compound	case	functional	remark	transition-state destabilisation relative to the clean surface, both energies referenced to the gas (positive = less stable) [eV]
the reaction AlCl3* → AlCl2* + Cl* on Al/Rh-terminated RhAl(110) precovered with 5.9 Cl per nm²	1.01 nm² cell	optB88-vdW//rev-vdW-DF2	the same calculation in rev-vdW-DF2 missed its lab check on clean surfaces' barriers; the saddle has no imaginary mode on a rigid slab; the layer rearranges into a higher form than its reference, and a lower one may exist	1.30
surface reaction SiHCl3* → SiCl3* + H* over NiSi(111) (Ni/Si termination) at an acac coverage of 1.9 per nm²	1.54 nm² cell, acac: acetylacetonate	r2SCAN+rVV10//rev-vdW-DF2	the same calculation in rev-vdW-DF2 missed its lab check on clean surfaces' barriers; the clean surface's cell may differ in width	0.03
bond-breaking step H2O* → OH* + hydrogen adatom on molybdenum (110) with a preadsorbed N(CH3)2 density of 4.5 nm⁻²	A = 1.12 nm²	rev-vdW-DF2	this method missed its lab check on clean surfaces' barriers; the layer rearranges into a higher form than its reference, and a lower one may exist; it binds differently on the clean surface	0.44
reaction Ru(cymene)(chd)* → Ru(cyclo[C(CH(CH2)(CH3))CHCHC(CH3)CHCH])(chd)* + H* on Ru(10-15) precovered with 5.9 CO per nm²	1.69 nm² cell, chd: 1,3-cyclohexadiene, cymene: p-cymene	rev-vdW-DF2	this method missed its lab check on clean surfaces' barriers	1.46
surface step Si2H6* + Cl* → SiH3SiH2* + HCl* on the Si-terminated NbSi2(10-12) surface carrying 9.1 preadsorbed Cl per nm²	A = 1.53 nm²	optB88-vdW//rev-vdW-DF2	the same calculation in rev-vdW-DF2 missed its lab check on clean surfaces' barriers; the layer has a lower arrangement that the search missed; the barrier may be too high, as the path starts above the reactants' lowest state; the surface itself rearranges; the layer rearranges into a higher form than its reference, and a lower one may exist; the search may have missed a lower arrangement of the layer; may include a further rebuilding of the surface; it binds differently on the clean surface	1.80
reaction Si2H6* + F* → SiH3SiH2* + HF* on Si-terminated IrSi(011) (axes b < a < c) precovered with 5.1 F per nm²	A = 1.57 nm²	rev-vdW-DF2	this method missed its lab check on clean surfaces' barriers; the barrier may be too high, as the path starts above the reactants' lowest state; the saddle has no imaginary mode on a rigid slab; the clean surface's value is doubtful; DFT didn't follow the whole path	1.61
splitting of surface-bound HCOOH into surface-bound HCOO and H on the iridium (111) surface already carrying 1.9 ethylcyclopentadienyl ligands per square nanometer	A = 1.61 nm²	rev-vdW-DF2	this method missed its lab check on clean surfaces' barriers; it binds differently on the clean surface; the clean surface's cell may differ in width	-0.09
the reaction MoF6* → MoF5* + F* on Si-terminated Mo3Si(110) precovered with 5.2 I per nm²	1.35 nm² cell	r2SCAN+rVV10//rev-vdW-DF2	the same calculation in rev-vdW-DF2 missed its lab check on clean surfaces' barriers; it binds differently on the clean surface	-0.09
elementary step Co(CO)3(NO)* ⟶ Co(CO)2(NO)* + CO* on CoSi2(111) (Si termination) precovered with 2.7 N(CH3)2/nm²	A = 1.12 nm²	RPBE//rev-vdW-DF2	DFT didn't follow the whole path; the clean surface's value is doubtful; it binds differently on the clean surface	0.81
bond-breaking step Rh(CH2CHCH2)3* → Rh(CH2CHCH2)2(CH2CHCH)* + hydrogen adatom on rhodium (111) with a preadsorbed CH2CHCH2 density of 1.9 nm⁻²	A = 1.57 nm²	RPBE//rev-vdW-DF2	the barrier may be far too high, as the path may not begin at the reactant's lowest pose; the clean surface was searched harder than the layer	0.37
reaction Sc(acac)3* → Sc(CH3C(O)CHC(CH2)O)(acac)2* + H* on Al/Sc-terminated Al3Sc(111) precovered with 10.3 Sc per nm²	2.03 nm² cell, acac: acetylacetonate	optB88-vdW//rev-vdW-DF2	the same calculation in rev-vdW-DF2 missed its lab check on clean surfaces' barriers; the surface itself rearranges; it binds differently on the clean surface	-8.89
reaction Ni(acac)2* → Ni(acac)* + acac* on Al/Ni-terminated NiAl(110) precovered with 21.9 Ni per nm²	1.64 nm² cell, acac: acetylacetonate	rev-vdW-DF2	this method missed its lab check on clean surfaces' barriers; only an estimate, as no saddle converged; it binds differently on the clean surface; the clean surface's value is doubtful	-0.74
reaction Ni(CH2CHCH2)(Cp)* → Ni(CH2CHCH)(Cp)* + H* on Si-terminated NiSi2(111) precovered with 5.2 CH2CHCH2 per nm²	A = 1.15 nm²	optB88-vdW//rev-vdW-DF2	the same calculation in rev-vdW-DF2 missed its lab check on clean surfaces' barriers; the layer has a lower arrangement that the search missed; the surface itself rearranges; counts from the reactant's rearranged layer; the top may be too high, as its layer is in a higher form than the reactant's; the search may have missed a lower arrangement of the layer; it binds differently on the clean surface	1.71
the reaction AlCl3* → AlCl2* + Cl* on Al-terminated Al3Ti(110) precovered with 15.0 F per nm²	1.4 nm² cell	r2SCAN+rVV10//rev-vdW-DF2	the same calculation in rev-vdW-DF2 missed its lab check on clean surfaces' barriers; the saddle has no imaginary mode on a rigid slab; the surface itself rearranges; counts from the reactant's rearranged layer; may include a further rebuilding of the surface; it binds differently on the clean surface	1.38
the reaction Si2H6* → SiH3SiH2* + H* on Si-terminated PtSi(011) (axes b < a < c) precovered with 3.8 CH2CHCH2 per nm²	1.58 nm² cell	optB88-vdW//rev-vdW-DF2	the same calculation in rev-vdW-DF2 missed its lab check on clean surfaces' barriers; the saddle has no imaginary mode on a rigid slab; the barrier may be too low, as DFT didn't follow the whole path; it binds differently on the clean surface	0.29
elementary step SiH3N(CH3)2* → SiH2N(CH3)2* + H* on the Si termination of TaSi2(10-12) at 15.7 nm⁻² F precoverage	A = 1.53 nm²	RPBE//rev-vdW-DF2	the layer has a lower arrangement that the search missed; the barrier may be too high, as the path starts above the reactants' lowest state; the surface itself rearranges; counts from the reactant's rearranged layer; the top may be too high, as its layer is in a higher form than the reactant's; the search may have missed a lower arrangement of the layer; may include a further rebuilding of the surface; it binds differently on the clean surface	1.80